Computed values

1. Pb2SeS [P4/mmm]: PBEsol volume 27 Å³ per atom
2. cubic SrF2 [Fm-3m]: PBE0@PBE calculated band gap 9.9 eV